Simulation summary

Crystal & Space group & Functional & Calculated least direct gap [eV] & Density [g/cm³] & Energy above competing phases [meV/atom] \\
\hline
La2LuCl9 & P63/m & HSE & 5.67 & 4.14 & 52 \\